Within r²SCAN, Cs4Li4SeS3 [No. 8] (remark: doubtful: the cell and its end members may not have kept one structure) is found to have an energy of mixing from CsLiSe and CsLiS in the Cmcm structure of 0.857 meV/atom.